Calculated properties

With PET-MAD-S 1.6 (machine-learned potential), we obtain for In4Te3S [Fmm2] a formation energy from the elements of -0.43 eV/atom. Calculations on Pb4SnSSe4 [I4/m] with PET-OMat-S (machine-learned potential) yield a formation energy from the elements of -0.53 eV/atom. With BLYP, we obtain for Zn2In3MnS8 [R-3m] (remark: doubtful: it includes the strain energy of another functional's geometry) a formation energy from the elements of -0.57 eV/atom. With SevenNet-l3i5 (machine-learned potential), we obtain for Ag5F3Br2 [C2/m] (remark: doubtful: it relaxed to a cell whose proportions differ from the given one's by over 8%) a formation energy from the elements of -0.78 eV/atom. With SCAN+rVV10, we obtain for A15 V3Pt [Pm-3n] (remark: doubtful: it includes the strain energy of another functional's geometry) a formation energy from the elements of -0.66 eV/atom. With PET-MAD-S 1.6 (machine-learned potential), we obtain for InZr5N4 [C2/m] a formation energy from the elements of -1.07 eV/atom. Calculations on Nb4W3C3N4 [P3m1] with r2SCAN yield a formation energy from the elements of -0.73 eV/atom. Calculations on Hf4CoAg [P4/mmm] with PBEsol yield a formation energy from the elements of -0.19 eV/atom. Calculations on YPt2Al [R-3m] with rev-vdW-DF2 (remark: doubtful: it includes the strain energy of another functional's geometry) yield a formation energy from the elements of -1.12 eV/atom. With rVV10, we obtain for Ta2NbMoSe8 [P-6m2] a formation energy from the elements of -0.70 eV/atom. With r2SCAN, we obtain for TiV3Rh4 [I4/mmm] a formation energy from the elements of -0.47 eV/atom. With OFR2, we obtain for Mn4Cr3Ru [Pmmm] (remark: doubtful) a formation energy from the elements of 0.04 eV/atom. Calculations on IrCo9 [P-6m2] with PBEsol yield a formation energy from the elements of 0.05 eV/atom. With HSE06, we obtain for Hf4ZrC2N3 [I4mm] (remark: doubtful: it includes the strain energy of another functional's geometry) a formation energy from the elements of -1.52 eV/atom. Calculations on BaSrLa2Cu2S6 [Amm2] with PET-OMat-S+D3(BJ) (machine-learned potential) yield a formation energy from the elements of -1.82 eV/atom. Calculations on Lu8O8H5F3 [R3m] with r2SCAN yield a formation energy from the elements of -3.08 eV/atom.